1. Si-O bond breaking by HF(aq) plus H$_3$O⁺(aq) in SiO$_2$ modeled as a Si(OSiH$_3$)$_2$F-OSiH$_3$ cluster, 3 additional explicit water molecules, 1 M preassociated etchant, associative pathway: ωB97M-V/C-PCM//B3LYP-D4 (remark: this method missed its lab check; in ωB97M-V/SMD it lies below a neighboring minimum, so is no barrier from that side) Gibbs free energy of the second transition state (H transfer) relative to the separated reactants at 25 °C 71.2 kJ/mol
2. third intermediate in the aqueous cleavage of the Si-O bond of Si(NH2)2(OH)-OSiH3 (a cluster model of silicon oxynitride) by HF with H3PO4, 3 further explicit waters, etchant at 1 mol/L, its parts already together, associative path; at this point: adduct: B3LYP-D4/C-PCM r(Si–O_leaving) 1.735 Å, interatomic distance between Si and F in the new bond 1.697 Å, angle of the new bond relative to the bond to the leaving group 175 °
3. GaN(0001), with OH on three in four of the top Ga atoms and H2O on the rest, C atom (in C2H6In; bonded to 3 H and In; one of 2 alike) of the adsorbed product of the step O-H* + InMe3 → O-InMe2* + CH4, coverage 0.95 per nm²: PBEsol ΔSCF on r²SCAN+rVV10 geometries (remark: its lab check passed, but had no case like this; the slab has an unscreened polarization field; the surface is metastable, as it has a lower form; the slab's own field lowers the top's lines by roughly 0.2 eV against the substrate's; the product may have lower forms) E$_B$(C 1s) (adsorbate-free surface E$_{vac}$ = 0, calibrated to one experimental line) 288.66 eV
4. amorphous gallium-zinc oxide (1:5 Ga:Zn), O atom (of a hydroxyl; neighbours Zn at 1.98 Å (which has 4 O), Zn at 2.07 Å (5 O), Zn at 2.40 Å (5 O); H at 0.977 Å; 0.98 Å from the defect) at interstitial H (charge +1; as a hydroxyl; nearest metals Zn at 2.4 Å, Zn at 2.5 Å, Zn at 2.6 Å, Zn at 2.8 Å and Zn at 2.8 Å): LAK with a full core hole on r²SCAN geometries (remark: such values missed their lab check; a learned potential made the glass) E$_{onset}$(with defect) − E$_{onset}$(without defect) for the same atom's O K-edge absorption 1.64 eV, centre-of-gravity shift of the O K-edge absorption spectrum with respect to the same atom in the defect-free cell 0.76 eV
5. a-InGaZnO (In:Ga:Zn = 3:1:1), O atom (neighbours Zn at 1.88 Å (which has 4 O), Zn at 1.97 Å (4 O), In at 2.09 Å (5 O)), sample 6, generated by quenching, no defect introduced, smeared by 1 eV, energy axis anchored to the peak position measured for ZnO: LAK with a full core hole on r²SCAN geometries (remark: such values missed their lab check; a learned potential made the glass) leading-edge position of the O K-edge XAS at σ$_{abs}$ = 0.25 Mb 530.82 eV, O K-edge XAS centroid (528–548 eV) 538.28 eV, O K-edge XAS peak position (1st of 3 peaks) 532.8 eV, O K-edge absorption peak energy (2nd of 3 peaks) 536.8 eV, O K-edge absorption peak energy (3rd of 3 peaks) 540.5 eV
6. SiCl3 adsorbed on Si-terminated Mo3Si(110) precovered with 8.9 C per nm², 1.35 nm² cell: rev-vdW-DF2 (remark: the surface itself rearranges; an adsorbed state may be short-lived; may include a further rebuilding of the surface) shortest silicon-silicon bond from adsorbate to surface 2.35 Å, longest intra-adsorbate Cl-Si bond length 2.07 Å
7. MoO$_2$I$_2$* → MoOI$_2$* + O* on Mo(321) already carrying 5.4 × 10¹⁴ Si adatoms/cm², A = 1.11 nm²: harmonic transition-state theory on r²SCAN+rVV10//rev-vdW-DF2 (remark: the same calculation in rev-vdW-DF2 missed its lab check on clean surfaces' barriers; it may split as it lands; may be too fast, as any rise to the separated fragments isn't counted) lg(k$_{fwd}$/s⁻¹) at 200 °C 8.6, lg(k$_{fwd}$/s⁻¹) at 300 °C 9.3, lg(k$_{fwd}$/s⁻¹) at 400 °C 9.8
8. insertion reaction VOCl$_3$ + SiF$_2$ → VO(SiClF$_2$)Cl$_2$ in the gas phase: ωB97X-D3(BJ) molar activation entropy from infinitely separated reactants along the singlet reaction path at 1 bar and 298 K -150.3 J/(mol K), ZPE correction to the singlet barrier height measured from the isolated reactants 2.2 kJ/mol